According to r2SCAN meta-GGA, Ag₂O₈P₂Zr (#147) has an electric field gradient Vzz at P of -2.79 ×10²¹ V/m² and an electric field gradient asymmetry η at the phosphorus nucleus of 0.00.